crystal & symmetry & case & functional & formation energy [eV/atom] \\
\hline
Na$_{2}$PtHgBi$_{2}$ & No. 122 & nonmagnetic calculation & DFT (r2SCAN) & -0.3 \\